formula	symmetry	theory	density [g/cm³]	energy above competing phases [meV/atom]	cohesive energy [eV/atom]
orthorhombic Cd2BeO3	No. 36	r²SCAN	6.47	82	4.16